First-principles data

Compound; Space group; System; Theory; Remark; Result
tetragonal Au4RhY5; P4/mmm, tetragonal; -; HSE06 hybrid DFT; -; mean density of states in a window of roughly ±0.2 eV centred on EF 0.501 states/eV per atom
monoclinic HfSe2TaTe2; Cm, monoclinic; atomically thin sheet, 1 ML; r2SCAN+D3(BJ); -; mean density of states in a window of roughly ±0.2 eV centred on EF 0.446 states/eV per atom
rhombohedral Mn3Te8V; R-3m, rhombohedral; atomically thin sheet, 2-layer; vdW-DF-C09; -; "mean density of states in a window of roughly ±0.2 eV centred on EF 0.460 states/eV per atom; spin polarisation in the vicinity of the Fermi level 53.91 %; maximum local spin moment 3.164 Bohr magnetons"
tetragonal Ca6GaZn (100) surface; I4/mmm, tetragonal; d_slab = 5.2 Å; DFT (PBEsol); -; mean density of states in a window of roughly ±0.2 eV centred on EF 0.868 states/eV per atom
PtAg; P4/nmm; (110) surface, 7.9 Å film; mBEEF; doubtful; mean density of states in a window of roughly ±0.2 eV centred on EF 0.658 states/eV per atom
monoclinic S2Sc6SeTe3 (010) surface; C2/m, monoclinic; d_slab = 17.4 Å; DFT (PBEsol); -; mean density of states in a window of roughly ±0.2 eV centred on EF 0.667 states/eV per atom
tetragonal Fe2PdTi3 (110) surface; P4/mmm, tetragonal; d_slab = 10.1 Å; r2SCAN+rVV10; -; mean density of states in a window of roughly ±0.2 eV centred on EF 0.700 states/eV per atom
tetragonal CoNi3Sc4; P4/mmm, tetragonal; -; DFT (PBEsol); -; "mean density of states in a window of roughly ±0.2 eV centred on EF 0.641 states/eV per atom; spin polarisation in the vicinity of the Fermi level 2.80 %; maximum local spin moment 0.435 Bohr magnetons"
Pt3Ga; I4/mcm; (101) surface, 6.7 Å film; r2SCAN meta-GGA; -; mean density of states in a window of roughly ±0.2 eV centred on EF 0.795 states/eV per atom
SbScSe; -; slab cut parallel to the (110) plane, film thickness ~11 Å, plane indexed on the ordered lattice, In replacing the outermost Sc atoms; MS-B86bl; -; mean density of states in a window of roughly ±0.2 eV centred on EF 0.451 states/eV per atom
trigonal InSn2Te3 (11-20) surface; P-3m1, trigonal; d_slab = 6.6 Å; MS1; doubtful; mean density of states in a window of roughly ±0.2 eV centred on EF 0.326 states/eV per atom
cubic CoSe2 (001) surface; Fd-3m, cubic; d_slab = 9.6 Å; v2-sregTM; -; mean density of states in a window of roughly ±0.2 eV centred on EF 0.760 states/eV per atom